Si(100)-(2×1) slab fully H-capped at the dimers, one H per dimer atom, etch step (*Si)2(*SiH)SiH + CF2(g) → (*Si)(*SiH)SiH-CF2-*Si (CF2 inserting into the Si-Si back bond), 1.18 nm² surface cell | transition-state theory on RPBE//r²SCAN+rVV10 (remark: r2SCAN+rVV10 missed its lab check on barriers) | log10 of the rate of crossing the barrier in s⁻¹ (from the gas at 1 Torr, per free site, 25 °C): -11.3 | log10 of the rate of crossing the barrier in s⁻¹ (from the gas at 1 Torr, per free site, 250 °C): -6.0 | log10 of the rate of crossing the barrier in s⁻¹ (from the gas at 1 Torr, per free site, 600 °C): -3.1